Calculated properties

a-InGaZnO4, O atom (bonded to 3 In and 1 Zn; 3.43 Å from the defect) at an O vacancy (charge 0; the missing O was bonded to 1 In and 3 Zn; nearest metals In at 1.5 Å, Zn at 2.0 Å, Zn at 2.1 Å, Zn at 2.2 Å and Ga at 3.9 Å) / DFT (r2SCAN) (remark: such values missed their lab check; a learned potential made the glass; the sign means little, as η is near 1) / quadrupole coupling C_Q of ¹⁷O: 2.38 MHz / field-gradient asymmetry η: 0.91